First-principles data

## tetragonal AgHg$_2$GaS$_4$ (001) surface (space group I-42m), half a layer of Hg termination above 2 S, from the bulk band edges
r²SCAN results
ionization energy: 5.55 eV

## orthorhombic CsScUSe$_5$ (010) surface (space group Cmcm), 2 Se termination above Cs, from the bulk band edges
r²SCAN+rVV10 results
ionization energy: 4.38 eV

## Mg6GeO8 (space group Fm-3m), (100) surface, ending in Mg2GeO4 over O, from the bulk band edges
HSE06 results
ionization energy: 7.06 eV

## triclinic KNaCuSi$_4$O$_{10}$ (010) surface (space group P-1), O termination above O, from the bulk band edges
r²SCAN results
ionization energy: 5.13 eV

## tetragonal Sr$_2$BiGaO$_6$ (001) surface (space group I4/m), BiGaO$_4$ termination above Sr$_2$O$_2$, from the bulk band edges
HSE06 results
ionization energy: 6.90 eV

## Gd3ONSe2 (space group C2/m), (20-1) surface, ending in O over Gd, from the bulk band edges
HSE06 results
ionization energy: 5.43 eV

## monoclinic Ag$_2$CdSnSe$_3$S (11-2) surface (space group Cm), Ag termination above S, from the bulk band edges
HSE06 results
ionization energy: 5.98 eV

## orthorhombic AsO$_2$ (101) surface (space group Pnma), As termination above 2 O, from the bulk band edges
HSE06 results
ionization energy: 8.49 eV